Calculated properties

We ran r²SCAN-D4//ωB97X-D3(BJ) on the gas-phase dissociative ionization e⁻ + FeF → Fe + F⁺ + 2 e⁻ (remark: not checked against measurements; a ground state's spin is unsure) and found that its reaction threshold energy from thermochemistry at 0 K is 22.58 eV.
We ran PBE0-D3(BJ)//ωB97X-D3(BJ) on the gas-phase dissociative electron attachment e⁻ + Nb(NtBu)H3 → NbH3⁻ + NtBu (remark: not checked against measurements; the double hybrid and the other functionals disagree) and found that its reaction threshold energy from thermochemistry at 0 K is 4.39 eV.
We ran r²SCAN-D4//ωB97X-D3(BJ) on the gas-phase ion-pair formation e⁻ + AlMe2(StBu) → AlMe2⁺ + StBu⁻ + e⁻ (remark: not checked against measurements) and found that its reaction threshold energy from thermochemistry at 0 K is 8.13 eV.
When dissociative electron attachment to gas-phase TaI₄ yielding I⁻ and TaI₃ is calculated with PBE0-D3(BJ)//ωB97X-D3(BJ) (remark: not checked against measurements; a ground state's spin is unsure), the reaction threshold energy from thermochemistry at 0 K is 0.21 eV.
We ran ωB97M-V//ωB97X-D3(BJ) on the gas-phase dissociative electron attachment e⁻ + Ti(NMe2)(OH) → Ti(OH)⁻ + NMe2 (remark: not checked against measurements) and found that its reaction threshold energy from thermochemistry at 0 K is 2.74 eV.
We ran ωB97M-V//ωB97X-D3(BJ) on dissociative electron attachment to gas-phase MoH₂ yielding MoH⁻ + H (remark: not checked against measurements; a ground state's spin is unsure) and found that its reaction threshold energy from thermochemistry at 0 K is 1.91 eV.
We ran B2GP-PLYP-D3(BJ)//ωB97X-D3(BJ) on the gas-phase dissociative ionization e⁻ + Ti(OtBu) → Ti + OtBu⁺ (rearranged) + 2 e⁻ (remark: not checked against measurements; a ground state's spin is unsure; spin-contaminated) and found that its reaction threshold energy from thermochemistry at 0 K is 9.79 eV.
We ran CCSD(T)//ωB97X-D3(BJ) on the gas-phase dissociative ionization e⁻ + CHF2CF2CH2F → CHF2CFCH2F⁺ + F + 2 e⁻ (parent molecule: 1,1,2,2,3-pentafluoropropane) and found that its reaction threshold energy from thermochemistry at 0 K is 13.82 eV.
When the gas-phase dissociative electron attachment e⁻ + CF3CHFCF3 → i-C3F7 + H⁻ (parent molecule: 1,1,1,2,3,3,3-heptafluoropropane) is calculated with PBE0-D3(BJ)//ωB97X-D3(BJ) (remark: not checked against measurements), the reaction threshold energy from thermochemistry at 0 K is 3.55 eV.
We ran r²SCAN-D4//ωB97X-D3(BJ) on the gas-phase dissociative electron attachment e⁻ + Ir(Me-amd)(CO) → Ir(CO) + Me-amd⁻ (Me-amd: N,N'-dimethylacetamidinato) (remark: not checked against measurements) and found that its reaction threshold energy from thermochemistry at 0 K is 1.92 eV.
We ran PBE0-D3(BJ)//ωB97X-D3(BJ) on the gas-phase dissociative ionization e⁻ + InMe2(Me-amd) → InMe(Me-amd) + CH3⁺ + 2 e⁻ (Me-amd: N,N'-dimethylacetamidinato) (remark: not checked against measurements) and found that its reaction threshold energy from thermochemistry at 0 K is 12.68 eV.
When the gas-phase dissociative ionization e⁻ + HfCp(OMe)2 → HfCp(OMe)⁺ + OCH3 + 2 e⁻ is calculated with ωB97M-V//ωB97X-D3(BJ) (remark: not checked against measurements), the reaction threshold energy from thermochemistry at 0 K is 10.87 eV.